{"compound": "Nb2V2CN3(11-20) surface", "space_group": "P3m1", "system": "thickness t = 7.2 Å", "method": "PBEsol", "surface energy [J/m²]": 3.00}
{"compound": "Al4S4TeSe", "space_group": "Cm", "method": "HSE06+D3(BJ)", "remark": "doubtful: it includes the strain energy of another functional's geometry", "energy of mixing from Al2S2Se and Al2S2Te in the C2/m structure [meV/atom]": 6.498}